Compound; Space group; System; Theory; Remark; Result
Mn2IrCu; No. 47; uniaxial strain ∥ [100]: -1.2%; PBE; -; "longest distance from Mn to its first shell of neighbours 2.692 Å; mean transverse strain 0.259 %"
MnFePtCo; Pmmm; -; PBEsol; -; longest distance from Mn to its first shell of neighbours 2.585 Å
Mn3Fe2RuAs3; Amm2; +1.6% uniaxial strain along [100]; PBE; doubtful; longest distance from Mn to its first shell of neighbours 2.888 Å
MnSiN2; Pna21; -; PBE; -; longest distance from Mn to its first shell of neighbours 2.112 Å
SrHfMn2Ga10; No. 47; biaxially strained by +2.4% in the (001) plane; LDA; -; "longest distance from Mn to its first shell of neighbours 2.489 Å; strain normal to the (001) plane -1.459 %"
Rb2MnSe2; Ibam; +1.2% biaxial strain in the (100) plane; PBE; -; "longest distance from Mn to its first shell of neighbours 2.581 Å; strain normal to the (100) plane -1.141 %"
MnFeCoPd; Amm2; -; PBE; -; longest distance from Mn to its first shell of neighbours 3.146 Å
MnFe2Ni3; No. 51; uniaxial strain ∥ [001]: -0.75%; PBE; -; "longest distance from Mn to its first shell of neighbours 2.561 Å; mean transverse strain 1.133 %"
MnNi2Ge2; Cmcm; -1% biaxial strain in the (100) plane; LDA; doubtful; "longest distance from Mn to its first shell of neighbours 2.680 Å; strain normal to the (100) plane 0.955 %"
MnRuP2; No. 11; biaxially strained by -4.5% in the (100) plane; PBEsol; -; "longest distance from Mn to its first shell of neighbours 2.279 Å; strain normal to the (100) plane 3.977 %"
LaMnSi2; No. 63; -; PBE; -; longest distance from Mn to its first shell of neighbours 2.415 Å
MnFeNi2; No. 44; -; PBEsol; -; longest distance from Mn to its first shell of neighbours 2.495 Å
MnFeCoNi5; No. 25; -; PBEsol; -; longest distance from Mn to its first shell of neighbours 2.500 Å
MnFeNi2P2; No. 31; uniaxial strain ∥ [100]: +2%; PBE; -; "longest distance from Mn to its first shell of neighbours 2.394 Å; mean transverse strain -0.692 %"
MnPtNi2; No. 47; -; PBE; -; longest distance from Mn to its first shell of neighbours 2.697 Å
NiMn; No. 38; -; PBEsol; -; longest distance from Mn to its first shell of neighbours 2.508 Å